Calculated properties

crystal; symmetry; functional; volume [Å³/atom]
Ba₂InZrTe₅; Cmc2₁; r2SCAN+rVV10; 35.1
HfFe2Al5; I4/mmm; DFT-r2SCAN; 14.7
Tl₉ScTe₆; I4/m; r2SCAN+rVV10; 31.7
SrRhF₆; R3̄; DFT-r2SCAN; 12.7
Cu7Zn2; P-62m; DFT-r2SCAN; 11.9
YSc₂Au₄In; R3̄m; DFT-r2SCAN; 20.5
Cu₂TeSe₃; Cc; DFT-r2SCAN; 23.3
NaInGaI₃; P2₁/m; r2SCAN+rVV10; 35.8
HfTa₃Si₂; Fmm2; DFT-r2SCAN; 16.5
SrPd2Au; R-3m; DFT-r2SCAN; 20.2
Hf4CP2N; P-3m1; DFT-r2SCAN; 14.9
Rb₂NpSi₃O₉; P6₃/m; DFT-r2SCAN; 15.8